- biaxially strained (+3.0%) clean Si(001)-(2×1), reaction P (adatom) + Si (top layer) → P (top layer) + Si (adatom) (incorporation of an adatom), in-plane supercell area 2.51 nm²: HSE06-D3(BJ)//r2SCAN+rVV10 (remark: not checked against measurements; a bare dimer is flat rather than buckled in some state; its electronic state is in doubt; on this stretched face a flat dimer may be lower) incorporation energy (negative if favourable) -0.26 eV
- yttrium-doped Al₀.₈₃Sc₀.₁₇N, rocksalt phase, doping level 16.7% of cation sites, no applied stress, one SQS realization with cell contents Al₃₂Sc₈Y₈N₄₈: HSE06 on r2SCAN+rVV10 geometries (remark: not checked against measurements) highest filled level relative to the wurtzite phase's (aligned at the anions) 0.98 eV, lowest empty level relative to the wurtzite phase's (aligned at the anions) -0.99 eV
- Ru in P63/mmc, adsorbed atomic O on the (0001) surface, unreconstructed, with the A step (close-packed, with a square microfacet), on the vicinal (01-19) surface with terraces 10.5 Å wide on average, between A and B steps in turn, one O per 8.1 Å of step, with O at the step, in an hcp hollow, bonded to 2 Ru of the step's edge and 1 Ru of the terrace: r2SCAN+rVV10 on rescaled PBEsol geometries (remark: not checked against measurements) energy relative to its best terrace site -0.04 eV
- beta-Si₃N₄, C interstitial defect (Cᵢ), charge +3, spin 1/2, about Cs symmetry, nucleus: N with 3 Si at 1.72 to 1.75 Å, 2.61 Å from the atom with the most spin: HSE06 isotropic ¹⁴N hyperfine coupling a 4.18 MHz, axial ¹⁴N hyperfine coupling b (A∥ = a + 2b) 1.15 MHz, quadrupole coupling eQVzz/h of ¹⁴N -2.22 MHz, field-gradient asymmetry η 0.23, net spin on the atom (in its Voronoi cell) 0.021 electrons, net s spin on the atom (in its PAW sphere) 0.002 electrons
- dissociation of gaseous Hf(NH₃) into Hf and NH₃: CCSD(T)//ωB97X-D3(BJ) (remark: not checked against measurements; an atom's spin-orbit lowering may be too small) bond dissociation energy at 0 K 0.57 eV
- zinc blende GaSb in F4̄3m, C substitutional on Sb (C_Sb), defects of charge -1, ignoring scattering from mobile carriers: r2SCAN + T-matrix and Boltzmann transport (remark: this method missed its lab check on dopants that give free carriers; the defect's scattering is probably a little low) threshold defect concentration (lowering the lattice thermal conductivity at 300 K by 10%) 1.2e+19 cm⁻³, threshold defect concentration (lowering the lattice thermal conductivity at 300 K by 50%) 1.7e+20 cm⁻³
- CH₂CCHC* → CH₂C* + CHC* over the Si-terminated (011) facet of PtSi (b < a < c): r2SCAN+rVV10//rev-vdW-DF2 (remark: not checked against measurements; the surface itself rearranges) reaction energy (each species adsorbed separately) 0.91 eV
- reaction [SiO(OH)₃]⁻ + C₃H₆O₃ ⇌ [Si(C₃H₄O₃)(OH)₃]⁻ + H₂O in aqueous solution, ligand, in any protonation state: L-lactate: r2SCAN-D4/SMD//B3LYP-D4 with 12 explicit outer waters (remark: not checked against measurements, and ωB97M-V/SMD's mean absolute error on binding constants is 1.8 log units) log10 of the equilibrium constant at 25 °C 3.9
- gaseous HMe-amd, 10 Pa in 100 Pa of N2, HMe-amd: N,N'-dimethylacetamidine: unimolecular rate theory on PBE0-D3(BJ) (remark: the same calculation in ωB97M-V missed its lab check on main-group rates; faster routes may be missing) log10 of an upper bound on the total one-step unimolecular decomposition rate in s⁻¹ (100 °C) -25.4, log10 of an upper bound on the total one-step unimolecular decomposition rate in s⁻¹ (200 °C) -15.9, log10 of an upper bound on the total one-step unimolecular decomposition rate in s⁻¹ (300 °C) -9.8, log10 of an upper bound on the total one-step unimolecular decomposition rate in s⁻¹ (400 °C) -5.5, temperature at which an upper bound on the total one-step unimolecular decomposition rate reaches 0.01 s⁻¹ 510 °C
- cubic Pt₄Na₃Ge₄ in I4̄3m, r2SCAN-relaxed structure: HSE06 + Boltzmann transport with a constant relaxation time (remark: the same calculation in r2SCAN missed its lab check on Hall coefficients for a constant mean free path) ordinary weak-field Hall coefficient at 295 K (negative if electron-like) 3.87 ×10⁻¹⁰ m³/C
- amorphous gallium zinc oxide with an atomic Ga:Zn ratio of 5:1, Zn atom (bonded to 5 O; 3.77 Å from the defect) at an O vacancy holding one H (charge +1; as H on metal; the missing O was bonded to 3 Ga; nearest metals Ga at 2.0 Å, Ga at 2.4 Å, Ga at 2.5 Å, Ga at 3.1 Å and Zn at 3.5 Å): r²SCAN (remark: not checked against measurements; a learned potential made the glass; without the cell's charged background, about 0.2 eV higher per unit of positive charge; with the core hole its sign may differ) initial-state Zn 1s binding-energy shift (relative to its element's mean in the defect-free film) -0.56 eV, initial-state Zn 1s binding-energy shift (relative to the same atom without the defect) -0.11 eV
- intermediate of the gas-phase ligand exchange Al(CH3CH(CH3)O)(CH3)2 + AlH3 → AlH(CH3CH(CH3)O)(CH3) + AlH2(CH3), S = 0, new bonds formed and old bonds not yet broken: r2SCAN-D4//ωB97X-D3(BJ) (remark: not checked against measurements) enthalpy at 298 K relative to the separated reactants -117.9 kJ/mol
- gas-phase reaction cyclo[CH2CH2CH2CHCH] → CpH + H2: ωB97M(2)//PBE0-D3(BJ) (remark: the same calculation in ωB97M-V missed its lab check on main-group barriers) activation enthalpy at 298 K (one step) 244.7 kJ/mol
- Cl_O defect in a-In-Ga-Zn-O with a cation ratio of In:Ga:Zn = 2:1:2, site-averaged, Fermi level at the conduction band minimum (n-type limit), ½Cl₂ and ½O₂ references: r²SCAN (remark: a learned potential made the glass; not checked against measurements) formation energy (charge +1) 1.70 eV
- clean 2×1-reconstructed Si(001) surface, band of the As-H stretch of AsH2 bonded to Ge (the higher in wavenumber of 2 such; one mode per cell) at the reacting site after the step AsH3(g) → AsH2* + H* (at neighbouring atoms of two dimers in one row (bare Ge and bare Ge)), 2.4 nm² per periodic cell: PBEsol (remark: not checked against measurements; the product may have lower forms) infrared intensity (per cell, field normal to the surface) 2.1 km/mol
- gas-phase DEA pathway of YCl₃(PH₃) with YCl₃⁻ as the ionic fragment and PH₃ as the neutral fragment: PBE0-D3(BJ)//ωB97X-D3(BJ) (remark: not checked against measurements) thermochemical threshold energy at 0 K -0.67 eV
- amorphous InGaZnO₄ (a-InGaZnO₄), O atom (bonded to 1 In and 2 Ga at 1.86 to 2.21 Å), quenched structure 8, no defects: HSE06 on r2SCAN geometries (remark: such values missed their lab check; a learned potential made the glass) quadrupole coupling C_Q of ¹⁷O -3.59 MHz
- RuAl(110)-supported Ir_6 cluster (bare support), lowest-energy geometry found, no chemical reaction with the support: PBEsol (remark: the same calculation in r2SCAN+rVV10 missed its lab check; a larger cell may hold a lower, longer shape) binding energy per atom against isolated adatoms (positive if bound) 0.70 eV, energy to detach one atom as an isolated adatom 1.18 eV, energy per atom relative to the bulk metal 0.79 eV, binding energy per atom against free atoms (positive if bound) 7.59 eV, energy to split into adsorbed clusters of 4 and 2 atoms 1.34 eV, energy to split into adsorbed clusters of 3 and 3 atoms 1.43 eV
- the aqueous cleavage of the Si-Si bond of SiH2(OH)-SiH2CH3 (a cluster model of carbon-doped silicon) by water, 3 further explicit waters, in pure water, direct path with no adduct: PBE0-D3(BJ)/SMD//B3LYP-D4 (remark: this method missed its lab check) Gibbs energy barrier at 25 °C (largest rise from the reactants or any minimum reached first) 130.0 kJ/mol, log10 of the Eyring rate per bond in s⁻¹ (25 °C, in pure water) -10.0
- IrAl in Pm-3m, W on Al's site: r²SCAN relaxation volume (216-site supercell) 7.8 Å³, distance from the defect atom to the nearest Ir atom 2.61 Å, Bader charge of the W defect atom 1.23 e
- Mo at the coincidence interface of Rh(111) with Al-terminated α-Al2O3(0001), one solute atom per 0.75 nm², matched at 3:1 surface cells, rotated by 30°, Al2O3 strained by -2.2% and -2.2%: PBEsol (remark: not checked against measurements; an idealized interface, with no sites tried inside the Al2O3; the cell's two interfaces act on each other across the thin layer) segregation energy from a substitutional site in bulk Rh (negative if bound) (most stable site) -0.30 eV
- amorphous oxide with a metal composition of In:Ga:Zn = 10:1:1, O atom (bonded to 4 In; 3.46 Å from the defect) at interstitial H (charge +1; as a hydroxyl; nearest metals Zn at 2.2 Å, In at 2.6 Å, In at 2.7 Å, In at 2.8 Å and In at 2.9 Å): LAK on r2SCAN geometries (remark: such values missed their lab check; a learned potential made the glass) quadrupole coupling C_Q of ¹⁷O 2.36 MHz
- gaseous TiO(OH), name: hydroxooxotitanium: ωB97M-V without VV10//ωB97X-D3(BJ) dipole moment 4.06 D
- surface dissociation step CNH₂* + * → CNH* + H* on Si/Ti-terminated Ti₅Si₃(0001): RPBE//rev-vdW-DF2 (remark: its magnetic state may differ from rev-vdW-DF2's; the program warned about an electronic state; the barrier may be too low, as DFT didn't follow the whole path) activation barrier from the adsorbed reactant 0.89 eV